DFT results

Task: estimate the r2SCAN on HSE06 geometries result for In on Hf's site next to Ta on Hf's site in monoclinic HfO2 (P21/c) (charge +1, spin 1/2, about C1 symmetry, nucleus: O with 3 Hf at 2.04 to 2.19 Å, 2.7 Å from the atom with the most spin).
Answer: net spin on the atom (in its Voronoi cell) 0.084 electrons

Task: estimate the HSE06 result for Mg on the Si site neighboring P on the C site (Mg_Si–P_C) in 4H-silicon carbide (4H polytype, charge +2, spin 3/2, on the quasi-cubic site of C and the quasi-cubic site of Si, about C3v symmetry, nucleus: P with 3 Si at 2.17 Å and 1 Mg at 2.39 Å, part of the defect, 3.18 Å from the atom with the most spin).
Answer: net spin on the atom (in its Voronoi cell) 0.215 electrons, net s spin on the atom (in its PAW sphere) 0.021 electrons, net p spin on the atom (in its PAW sphere) 0.133 electrons and net d spin on the atom (in its PAW sphere) 0.004 electrons